We ran DFT-r2SCAN on ordered Nb0.75Ta0.25W1.5Mo0.5 (#71) and found that its V/N is 16 Å^3/atom.

We ran rVV10 on WTe3 (tungsten telluride) (#11) and found that its density of states within about 0.4 eV of the Fermi energy is 0.475 states/eV per atom.

We ran DFT-HSE06 on a (0001)-oriented surface of intermetallic MnAu3 (#194) (11.7 Å slab) (remark: not the ground state) and found that its calculated electronic band gap is 0.0 eV.

When Sc3Ga4AlAs8 (Pm) is calculated with PET-OMat-S (machine-learned potential), the bulk modulus K is 56 GPa.

When the (101) surface of Ca5Pd4Ag (P4/mmm) (6.9 Å film) is calculated with DFT-r2SCAN, the WF is 3.2 eV.

We ran DFT-PBEsol on Cd(Au) in intermetallic CaPdAu (#12) (site fraction 1/12) and found that its density of states within about 0.4 eV of the Fermi energy is 0.362 states/eV per atom.

We ran optB88-vdW on palmierite-type Ba3Nb2O8 (R-3m) and found that its calculated largest Eg near the Fermi energy is 4.538 eV and its calculated E_gap (HOMO-LUMO) is 4.538 eV.

When neutral Ra(Cd) in RaCdSbF (#129) (32-atom cell, μi = μi(pure element)) is calculated with DFT-r2SCAN (remark: doubtful), the formation energy E_f is 0.9 eV.